First-principles data

tetragonal Y2RuF2 (No. 139) was studied in GGA-PBEsol, where its ΔEf equals -2.27 eV atom⁻¹. tetragonal Zr4HF3 (No. 121) was studied in DFT-LDA (remark: doubtful: it includes the strain energy of another functional's geometry), where its ΔEf equals -1.78 eV atom⁻¹. Within rVV10, Ru2Co5Cu5 (P3m1) (remark: doubtful: it includes the strain energy of another functional's geometry) is found to have a ΔEf of 0.13 eV atom⁻¹. monoclinic Fr3YLu2S6 (No. 12) was studied in r2SCAN+SOC, where its ΔEf equals -2.08 eV atom⁻¹. An isolated sheet of monoclinic Hf3TaSe8 (No. 10) (1 layer) was studied in r2SCAN+SOC (remark: doubtful: it includes the strain energy of another functional's geometry), where its ΔEf equals -1.34 eV atom⁻¹. rhombohedral Rh6Al6Si2Ge (No. 148) was studied in DFT-LDA (remark: doubtful: it includes the strain energy of another functional's geometry), where its ΔEf equals -0.79 eV atom⁻¹. Within r²SCAN, tetragonal Cr5Ir (No. 123) (remark: doubtful: it includes the strain energy of another functional's geometry) is found to have a ΔEf of 0.10 eV atom⁻¹. Within HSE, monoclinic TiTaSe4 (No. 12) (remark: doubtful: it includes the strain energy of another functional's geometry) is found to have a ΔEf of -0.81 eV atom⁻¹. Within r²SCAN, monoclinic Ti5SeS3 (No. 8) is found to have a ΔEf of -1.36 eV atom⁻¹. Within GGA-PBEsol, AgAuAl2O4 (P-6m2) is found to have a ΔEf of -2.02 eV atom⁻¹. Within GGA-PBEsol, TaNbW2 (F-43m) is found to have a ΔEf of -0.07 eV atom⁻¹. Within r2SCAN+SOC, orthorhombic AuCu4Mg2Zn2 (No. 44) (remark: doubtful: it includes the strain energy of another functional's geometry) is found to have a ΔEf of -0.12 eV atom⁻¹. Zn5CdS5Se (P2) was studied in r²SCAN, where its ΔEf equals -0.93 eV atom⁻¹. tetragonal ScZrInGa (No. 99) was studied in HSE (remark: doubtful: it includes the strain energy of another functional's geometry), where its ΔEf equals -0.53 eV atom⁻¹. monoclinic ordered Bi2Se0.5Te2.5 (No. 10) was studied in r2SCAN+D3(BJ), where its ΔEf equals -0.30 eV atom⁻¹. Within r²SCAN, tetragonal BaSr3CaZn (No. 139) is found to have a ΔEf of -0.05 eV atom⁻¹.